Computed values

compound	symmetry	functional	electron mean free path at 300 K [nm]
TaRhGa	P-62m	phonons alone in PBEsol, at 300 K	3.3
ordered ZrGe<sub>1.5</sub>Si<sub>0.5</sub>	No. 51	phonons alone in PBEsol, at 300 K	12.4
H1 Rh6 Ti2	No. 225	phonons alone in PBEsol, at 300 K	10.5
Cu4 Ga1 Ho2 Si3	No. 99	phonons alone in PBEsol, at 300 K	14.9